Calculations on diamond (space group Fd-3m) doped with 3.12 at.% substitutional bismuth on carbon sites (5.5×10²¹ atoms/cm³) (neutral dopants arranged periodically, fixed undoped r2SCAN cell, without spin-orbit interaction) with TASK on r2SCAN geometries (remark: not checked against measurements; its carriers are neither clearly free nor bound) yield a Bi p level center in the VB relative to the VBM of -1.82 eV, a bottom of the Bi p level in the valence band (above the valence band edge) of -2.14 eV, an upper bound of the Bi p resonance in the valence band relative to the VBM of -1.57 eV, an occupation of the Bi p-like state in the valence band of 100 % and a share on Bi of the Bi p level in the valence band of 27 %.